DFT results

amorphous In-Ga-Zn-O (In:Ga:Zn = 2:1:3), O atom (neighbours Ga at 1.86 Å (which has 4 O), Zn at 1.96 Å (4 O), Zn at 2.05 Å (4 O), In at 2.26 Å (6 O)), defect-free, melt-quenched sample 3, broadened by 1 eV, energy scale aligned to the experimental peak of ZnO by LAK with a full core hole on r2SCAN geometries (remark: such values missed their lab check; a learned potential made the glass) -> oxygen K-edge XAS onset (0.25 Mb cross-section threshold) 532.41 eV, centroid energy of the O K-edge absorption spectrum between 528 and 548 eV 538.56 eV, O K-edge XAS peak position (1st of 3 peaks) 534.3 eV, position of the 2nd of 3 oxygen K-edge absorption peaks 537.8 eV, energy position of peak 3 of 3 in the O K-edge absorption spectrum 540.6 eV
amorphous oxide of Ga and Zn in the atomic ratio 2:1, O atom (neighbours Ga at 1.85 Å (which has 4 O), Ga at 1.87 Å (4 O), Ga at 1.92 Å (4 O); 3.99 Å from the defect) at an O vacancy (charge +2; the missing O was bonded to 2 Ga and 1 Zn; nearest metals Ga at 2.1 Å, Zn at 2.1 Å, Ga at 2.5 Å, Zn at 2.8 Å and Ga at 3.1 Å), 1 eV broadening, energies calibrated against the measured ZnO peak by r2SCAN with half a core hole (remark: such values missed their lab check; a learned potential made the glass; includes a lasting rearrangement of the glass) -> oxygen K-edge XAS onset (0.25 Mb cross-section threshold) 532.93 eV, centroid energy of the O K-edge absorption spectrum between 528 and 548 eV 539.46 eV, O K-edge XAS peak position (1st of 2 peaks) 536.4 eV, position of the 2nd of 2 oxygen K-edge absorption peaks 543.3 eV
low-density amorphous InGaZnO4 (5.24 g/cm³), O atom (neighbours In at 2.12 Å (which has 4 O), In at 2.15 Å (5 O), Zn at 2.15 Å (4 O); 2.22 Å from the defect) at an O vacancy (charge +2; the missing O was bonded to 1 In, 1 Ga and 1 Zn; nearest metals In at 1.8 Å, Zn at 2.1 Å, Ga at 2.5 Å, Zn at 2.8 Å and Zn at 3.1 Å), 1 eV broadening, energies calibrated against the measured ZnO peak by r2SCAN with half a core hole (remark: such values missed their lab check; a learned potential made the glass; includes a lasting rearrangement of the glass) -> oxygen K-edge XAS onset (0.25 Mb cross-section threshold) 530.70 eV, centroid energy of the O K-edge absorption spectrum between 528 and 548 eV 537.77 eV, O K-edge XAS peak position (1st of 3 peaks) 532.8 eV, position of the 2nd of 3 oxygen K-edge absorption peaks 536.1 eV, energy position of peak 3 of 3 in the O K-edge absorption spectrum 540.3 eV
amorphous oxide of In and Zn in the atomic ratio 1:3, O atom (neighbours Zn at 1.93 Å (which has 4 O), Zn at 1.97 Å (4 O), In at 2.15 Å (5 O), In at 2.24 Å (6 O)), defect-free, melt-quenched sample 6, broadened by 1 eV, energy scale aligned to the experimental peak of ZnO by LAK with a full core hole on r2SCAN geometries (remark: such values missed their lab check; a learned potential made the glass) -> oxygen K-edge XAS onset (0.25 Mb cross-section threshold) 532.35 eV, centroid energy of the O K-edge absorption spectrum between 528 and 548 eV 538.11 eV, O K-edge NEXAFS peak energy (sole peak) 534.6 eV
amorphous oxide of In and Ga in the atomic ratio 1:2, mean spectrum of 8 random O atoms, defect-free, melt-quenched sample 3, broadened by 1 eV, energy scale aligned to the experimental peak of ZnO by r2SCAN with a full core hole (remark: such values missed their lab check; a learned potential made the glass) -> oxygen K-edge XAS onset (0.25 Mb cross-section threshold) 531.93 eV, centroid energy of the O K-edge absorption spectrum between 528 and 548 eV 538.64 eV, O K-edge XAS peak position (1st of 2 peaks) 534.5 eV, position of the 2nd of 2 oxygen K-edge absorption peaks 537.4 eV
amorphous In-Ga-Zn-O (In:Ga:Zn = 1:4:1), O atom (neighbours Ga at 1.91 Å (which has 5 O), In at 2.06 Å (5 O), In at 2.16 Å (6 O)), defect-free, melt-quenched sample 3, broadened by 1 eV, energy scale aligned to the experimental peak of ZnO by LAK with a full core hole on r2SCAN geometries (remark: such values missed their lab check; a learned potential made the glass) -> oxygen K-edge XAS onset (0.25 Mb cross-section threshold) 531.62 eV, centroid energy of the O K-edge absorption spectrum between 528 and 548 eV 538.45 eV, O K-edge XAS peak position (1st of 2 peaks) 533.4 eV, position of the 2nd of 2 oxygen K-edge absorption peaks 538.8 eV
amorphous In-Ga-Zn oxide (In:Ga:Zn = 2:3:1), O atom (neighbours Ga at 1.83 Å (which has 5 O), Ga at 1.96 Å (5 O), In at 2.26 Å (5 O)), defect-free, quenched sample 1, rearranged to a lower form, 1 eV broadening, energy scale calibrated to ZnO's measured peak by r2SCAN with a full core hole (remark: such values missed their lab check; a learned potential made the glass) -> oxygen K-edge XAS onset (0.25 Mb cross-section threshold) 531.71 eV, centroid energy of the O K-edge absorption spectrum between 528 and 548 eV 538.37 eV, O K-edge XAS peak position (1st of 2 peaks) 534.1 eV, position of the 2nd of 2 oxygen K-edge absorption peaks 538.8 eV
amorphous Ga-Zn oxide (Ga:Zn = 5:1), O atom (neighbours Ga at 1.84 Å (which has 4 O), Ga at 1.86 Å (4 O), Ga at 2.16 Å (5 O), Zn at 2.29 Å (5 O)), defect-free, quenched sample 2, 1 eV broadening, energy scale calibrated to ZnO's measured peak by LAK with a full core hole on r2SCAN geometries (remark: such values missed their lab check; a learned potential made the glass) -> oxygen K-edge XAS onset (0.25 Mb cross-section threshold) 532.83 eV, centroid energy of the O K-edge absorption spectrum between 528 and 548 eV 538.49 eV, O K-edge XAS peak position (1st of 2 peaks) 534.8 eV, position of the 2nd of 2 oxygen K-edge absorption peaks 541.3 eV
amorphous In-Zn oxide (In:Zn = 5:1), O atom (neighbours In at 2.08 Å (which has 5 O), In at 2.11 Å (5 O), In at 2.27 Å (6 O), In at 2.27 Å (5 O)), defect-free, quenched sample 2, 1 eV broadening, energy scale calibrated to ZnO's measured peak by LAK with a full core hole on r2SCAN geometries (remark: such values missed their lab check; a learned potential made the glass) -> oxygen K-edge XAS onset (0.25 Mb cross-section threshold) 531.72 eV, centroid energy of the O K-edge absorption spectrum between 528 and 548 eV 538.36 eV, O K-edge XAS peak position (1st of 3 peaks) 533.7 eV, position of the 2nd of 3 oxygen K-edge absorption peaks 535.7 eV, energy position of peak 3 of 3 in the O K-edge absorption spectrum 537.9 eV
amorphous Ga-Zn oxide (Ga:Zn = 1:2), O atom (neighbours Ga at 1.85 Å (which has 4 O), Zn at 1.97 Å (3 O), Zn at 2.06 Å (3 O), Zn at 2.09 Å (5 O); 2.75 Å from the defect) at an O vacancy (charge 0; the missing O was bonded to 1 Ga and 2 Zn; nearest metals Ga at 1.5 Å, Zn at 1.6 Å, Zn at 2.0 Å, Ga at 3.1 Å and Zn at 3.6 Å), 1 eV broadening, energy scale calibrated to ZnO's measured peak by r2SCAN with a full core hole (remark: such values missed their lab check; a learned potential made the glass) -> oxygen K-edge XAS onset (0.25 Mb cross-section threshold) 531.95 eV, centroid energy of the O K-edge absorption spectrum between 528 and 548 eV 538.70 eV, O K-edge XAS peak position (1st of 2 peaks) 536.6 eV, position of the 2nd of 2 oxygen K-edge absorption peaks 542.0 eV
amorphous In-Ga-Zn-O (In:Ga:Zn = 4:2:3), O atom (neighbours Zn at 2.01 Å (which has 5 O), In at 2.15 Å (5 O), In at 2.22 Å (6 O), In at 2.24 Å (5 O)), defect-free, melt-quenched sample 5, broadened by 1 eV, energy scale aligned to the experimental peak of ZnO by r2SCAN with half a core hole (remark: such values missed their lab check; a learned potential made the glass) -> oxygen K-edge XAS onset (0.25 Mb cross-section threshold) 531.52 eV, centroid energy of the O K-edge absorption spectrum between 528 and 548 eV 538.50 eV, O K-edge XAS peak position (1st of 3 peaks) 533.3 eV, position of the 2nd of 3 oxygen K-edge absorption peaks 539.1 eV, energy position of peak 3 of 3 in the O K-edge absorption spectrum 542.0 eV
amorphous In-Ga oxide (In:Ga = 2:1), O atom (neighbours Ga at 1.86 Å (which has 4 O), In at 2.11 Å (5 O), In at 2.29 Å (6 O), In at 2.39 Å (7 O)), defect-free, quenched sample 8, 1 eV broadening, energy scale calibrated to ZnO's measured peak by r2SCAN with a full core hole (remark: such values missed their lab check; a learned potential made the glass) -> oxygen K-edge XAS onset (0.25 Mb cross-section threshold) 531.84 eV, centroid energy of the O K-edge absorption spectrum between 528 and 548 eV 538.87 eV, O K-edge XAS peak position (1st of 4 peaks) 533.6 eV, position of the 2nd of 4 oxygen K-edge absorption peaks 536.4 eV, energy position of peak 3 of 4 in the O K-edge absorption spectrum 539.8 eV, energy of the 4th of 4 peaks in the oxygen K-edge X-ray absorption spectrum 546.2 eV
amorphous form of In2O3, O atom (neighbours In at 2.09 Å (which has 5 O), In at 2.18 Å (6 O), In at 2.22 Å (6 O), In at 2.27 Å (6 O)), defect-free, melt-quenched sample 7, broadened by 1 eV, energy scale aligned to the experimental peak of ZnO by LAK with a full core hole on r2SCAN geometries (remark: such values missed their lab check; a learned potential made the glass) -> oxygen K-edge XAS onset (0.25 Mb cross-section threshold) 531.73 eV, centroid energy of the O K-edge absorption spectrum between 528 and 548 eV 537.86 eV, O K-edge XAS peak position (1st of 3 peaks) 533.4 eV, position of the 2nd of 3 oxygen K-edge absorption peaks 536.9 eV, energy position of peak 3 of 3 in the O K-edge absorption spectrum 538.5 eV
amorphous In-Ga-Zn-O (In:Ga:Zn = 2:2:1), O atom (neighbours Ga at 1.87 Å (which has 4 O), Zn at 2.03 Å (4 O), In at 2.26 Å (6 O), In at 2.61 Å (6 O)), defect-free, melt-quenched sample 8, broadened by 1 eV, energy scale aligned to the experimental peak of ZnO by r2SCAN with half a core hole (remark: such values missed their lab check; a learned potential made the glass) -> oxygen K-edge XAS onset (0.25 Mb cross-section threshold) 531.86 eV, centroid energy of the O K-edge absorption spectrum between 528 and 548 eV 538.30 eV, O K-edge XAS peak position (1st of 2 peaks) 534.0 eV, position of the 2nd of 2 oxygen K-edge absorption peaks 537.7 eV
amorphous In-Ga-Zn oxide (In:Ga:Zn = 1:1:2), random O atom, defect-free by LAK with a full core hole on r2SCAN geometries (remark: such values missed their lab check; a learned potential made the glass) -> site-averaged O K-edge XANES onset energy (64 sites, 0.25 Mb cross-section criterion, 1 eV broadening, energy scale aligned with the measured ZnO peak) 532.00 eV, minimum O K-edge absorption onset over 64 sites (cross-section threshold 0.25 Mb, 1 eV broadening, calibrated to the measured ZnO peak) 530.72 eV, highest O K-edge XAS onset energy among 64 sites (at a cross section of 0.25 Mb, broadened by 1 eV, aligned to the experimental ZnO peak) 532.99 eV, SD (1σ) of the O K-edge XANES onset energy over 64 sites 0.49 eV, average O K-edge XAS onset for the 5 atoms with 2 Ga and 1 Zn nearest neighbors (σ_abs = 0.25 Mb, 1 eV broadening, calibrated against the measured peak of ZnO) 532.57 eV
amorphous Ga-Zn oxide (Ga:Zn = 1:1), O atom (of a hydroxyl; neighbours Ga at 1.83 Å (which has 4 O), Ga at 1.92 Å (5 O); H at 1.013 Å; 1.01 Å from the defect) at interstitial H (charge +1; as a hydroxyl; nearest metals Zn at 2.5 Å, Ga at 2.5 Å, Ga at 2.5 Å, Ga at 2.6 Å and Zn at 2.8 Å), 1 eV broadening, energy scale calibrated to ZnO's measured peak by r2SCAN with half a core hole (remark: such values missed their lab check; a learned potential made the glass; includes a lasting rearrangement of the glass) -> oxygen K-edge XAS onset (0.25 Mb cross-section threshold) 534.00 eV, centroid energy of the O K-edge absorption spectrum between 528 and 548 eV 540.89 eV, O K-edge XAS peak position (1st of 2 peaks) 540.0 eV, position of the 2nd of 2 oxygen K-edge absorption peaks 542.1 eV
amorphous In-Ga-Zn-O (In:Ga:Zn = 2:1:2), mean spectrum of 8 random O atoms, defect-free, melt-quenched sample 5, broadened by 1 eV, energy scale aligned to the experimental peak of ZnO by r2SCAN with half a core hole (remark: such values missed their lab check; a learned potential made the glass) -> oxygen K-edge XAS onset (0.25 Mb cross-section threshold) 531.74 eV, centroid energy of the O K-edge absorption spectrum between 528 and 548 eV 538.72 eV, O K-edge NEXAFS peak energy (sole peak) 535.8 eV
amorphous oxide of In and Zn in the atomic ratio 1:2, mean spectrum of 8 random O atoms, defect-free, melt-quenched sample 5, broadened by 1 eV, energy scale aligned to the experimental peak of ZnO by r2SCAN with a full core hole (remark: such values missed their lab check; a learned potential made the glass) -> oxygen K-edge XAS onset (0.25 Mb cross-section threshold) 531.54 eV, centroid energy of the O K-edge absorption spectrum between 528 and 548 eV 538.39 eV, O K-edge XAS peak position (1st of 2 peaks) 533.8 eV, position of the 2nd of 2 oxygen K-edge absorption peaks 537.9 eV
amorphous oxide of In and Zn in the atomic ratio 2:1, O atom (neighbours Zn at 1.93 Å (which has 4 O), Zn at 2.02 Å (4 O), Zn at 2.06 Å (4 O), In at 2.14 Å (5 O)), defect-free, melt-quenched sample 8, broadened by 1 eV, energy scale aligned to the experimental peak of ZnO by LAK with a full core hole on r2SCAN geometries (remark: such values missed their lab check; a learned potential made the glass) -> oxygen K-edge XAS onset (0.25 Mb cross-section threshold) 532.12 eV, centroid energy of the O K-edge absorption spectrum between 528 and 548 eV 538.33 eV, O K-edge XAS peak position (1st of 2 peaks) 534.2 eV, position of the 2nd of 2 oxygen K-edge absorption peaks 545.5 eV
amorphous oxide of In and Zn in the atomic ratio 1:5, O atom (neighbours Zn at 1.91 Å (which has 4 O), In at 2.08 Å (6 O), In at 2.13 Å (6 O)), defect-free, melt-quenched sample 5, broadened by 1 eV, energy scale aligned to the experimental peak of ZnO by r2SCAN with a full core hole (remark: such values missed their lab check; a learned potential made the glass) -> oxygen K-edge XAS onset (0.25 Mb cross-section threshold) 531.49 eV, centroid energy of the O K-edge absorption spectrum between 528 and 548 eV 538.29 eV, O K-edge XAS peak position (1st of 3 peaks) 533.1 eV, position of the 2nd of 3 oxygen K-edge absorption peaks 537.7 eV, energy position of peak 3 of 3 in the O K-edge absorption spectrum 543.8 eV
amorphous In-Ga-Zn-O (In:Ga:Zn = 5:1:6), O atom (neighbours Ga at 1.84 Å (which has 5 O), Zn at 1.99 Å (5 O), Zn at 2.06 Å (5 O), In at 2.11 Å (5 O)), defect-free, melt-quenched sample 5, broadened by 1 eV, energy scale aligned to the experimental peak of ZnO by r2SCAN with half a core hole (remark: such values missed their lab check; a learned potential made the glass) -> oxygen K-edge XAS onset (0.25 Mb cross-section threshold) 532.12 eV, centroid energy of the O K-edge absorption spectrum between 528 and 548 eV 539.25 eV, O K-edge XAS peak position (1st of 3 peaks) 536.0 eV, position of the 2nd of 3 oxygen K-edge absorption peaks 540.2 eV, energy position of peak 3 of 3 in the O K-edge absorption spectrum 542.5 eV
amorphous In-Ga-Zn-O (In:Ga:Zn = 2:1:1), mean spectrum of 8 random O atoms, defect-free, melt-quenched sample 5, broadened by 1 eV, energy scale aligned to the experimental peak of ZnO by r2SCAN with half a core hole (remark: such values missed their lab check; a learned potential made the glass) -> oxygen K-edge XAS onset (0.25 Mb cross-section threshold) 531.84 eV, centroid energy of the O K-edge absorption spectrum between 528 and 548 eV 538.60 eV, O K-edge XAS peak position (1st of 2 peaks) 534.3 eV, position of the 2nd of 2 oxygen K-edge absorption peaks 538.2 eV
amorphous form of Ga2O3, O atom (neighbours Ga at 1.85 Å (which has 4 O), Ga at 1.94 Å (5 O), Ga at 2.05 Å (5 O); 2.5 Å from the defect) at an O vacancy (charge +2; the missing O was bonded to 3 Ga; nearest metals Ga at 2.2 Å, Ga at 2.5 Å, Ga at 2.5 Å, Ga at 3.0 Å and Ga at 3.6 Å), 1 eV broadening, energies calibrated against the measured ZnO peak by r2SCAN with half a core hole (remark: such values missed their lab check; a learned potential made the glass) -> oxygen K-edge XAS onset (0.25 Mb cross-section threshold) 532.10 eV, centroid energy of the O K-edge absorption spectrum between 528 and 548 eV 539.00 eV, O K-edge XAS peak position (1st of 3 peaks) 535.5 eV, position of the 2nd of 3 oxygen K-edge absorption peaks 538.8 eV, energy position of peak 3 of 3 in the O K-edge absorption spectrum 541.5 eV
amorphous oxide of In and Ga in the atomic ratio 1:1, O atom (neighbours Ga at 1.88 Å (which has 4 O), In at 2.05 Å (4 O), In at 2.13 Å (5 O)), defect-free, melt-quenched sample 7, broadened by 1 eV, energy scale aligned to the experimental peak of ZnO by r2SCAN with half a core hole (remark: such values missed their lab check; a learned potential made the glass) -> oxygen K-edge XAS onset (0.25 Mb cross-section threshold) 531.60 eV, centroid energy of the O K-edge absorption spectrum between 528 and 548 eV 538.58 eV, O K-edge XAS peak position (1st of 2 peaks) 534.2 eV, position of the 2nd of 2 oxygen K-edge absorption peaks 538.7 eV